ZnSnSiO5 [P2_1/m] / HSE06 / magnetization M 0.00 μ_B/atom
MgZnGeSeBrCl3 [P3m1] / r2SCAN / modulus of rigidity 9 GPa / Young modulus 24 GPa
V2Mo4N7 [P63mc], pair: Mo V / PET-OMATPES, in a cluster expansion on structures that the potential relaxed and DFT didn't / ordering energy ΔE_ord (CE trained on ML potential energies) 12 meV/atom
Cs2O [Fd-3m] / r2SCAN+rVV10 / density ρ 4.87 g cm⁻³ / energy above the convex hull of competing phases -150 meV/atom / E_coh per atom 2.66 eV atom⁻¹; vs measured: Cs2O (CdI2 type): cohesive energy 173 kcal/mol; Cs2O (R-3m): density 4.65 g/cm³
Co3Ni12Bi [P4/mmm] / r2SCAN / magnetization M 0.86 μ_B/atom
Ba2Ge3Si [Imm2] / r2SCAN+rVV10 / volume per atom 27.1 Å3/atom
PtHgCd2(100) surface [Fm-3m] / r2SCAN+rVV10 / work function 4.04 eV
Mg2HfN3 [C2/m] / r2SCAN (remark: the magnetic order is undecided) / magnetization M 0.09 μ_B/atom
Ni8Sn4AsTe7(0001) surface [P6_3mc] / the study of adsorption in HSE06+D4 (starting from r2SCAN's structures) / energy of adsorption of COOH from the D4-corrected HSE06 hybrid functional -0.94 eV / energy of adsorption of HCOO from the D4-corrected HSE06 hybrid functional -1.02 eV / adsorption energy of COOH relative to that of HCOO at the HSE06-D4 level 0.08 eV
Na2AuB5O9 [P2_12_12_1] / r2SCAN / magnetization M 0.00 μ_B/atom
ScSeS [Pnma], (001) surface / r2SCAN+rVV10 / surface energy γ 0.16 J/m^2
Cs8K4LiAg5BiTa5Te24 [F222] / r2SCAN+rVV10 / magnetization M 0.00 μ_B/atom
IrV3O9 [P-31c] / r2SCAN / volume per atom 17.8 Å3/atom
RbK6Li5Ba5Zn6GeF36 [Cm], neutral Zn-site vacancy, in the zinc-rich limit / r2SCAN / ΔEf 0.32 eV
TaMnSb(100) surface [F-43m] / r2SCAN / surface energy γ 1.86 J/m^2
NiZnP [P4/nmm], interstitial H / r2SCAN / binding energy of a single interstitial H atom -1.12 eV / relaxation volume of one H interstitial 4.2 Å³ / change in total cell magnetisation on addition of one hydrogen atom 0.00 μ_B
Zr3Ta8C7 [R-3m], no spin / r2SCAN / volume per atom 13.7 Å3/atom
BAs [R3m], H interstitial / r2SCAN, against HSE06's band edges / acceptor level above the VBM 0.67 eV / ionization energy of the deepest defect level, measured from the nearer band edge 0.67 eV / H⁺ interstitial formation energy at the valence band edge 2.62 eV
CsScO2 [P4/nmm] / AFQMC on cohesion (with the RPA's size correction) / E_coh (AFQMC) 5.41 eV atom⁻¹ / proportion of the cohesion energy arising from correlation effects 36 %
Sc6Mg2B8F [P3m1] / r2SCAN (remark: the magnetic order is undecided) / magnetization M 0.03 μ_B/atom
Zn4GaAlAs2Se4 [C222] / r2SCAN / modulus of rigidity 34 GPa / Young modulus 87 GPa
Tl4WO5 [I4] / r2SCAN+U, of the electrons alone, at long wavelengths / n 2.637 / birefringence magnitude 0.051
Li7Ag32AuF40 [P2] / HSE06 / computed E_gap 1.19 eV
Hf4TeO10 [P-1] / r2SCAN / volume per atom 12.3 Å3/atom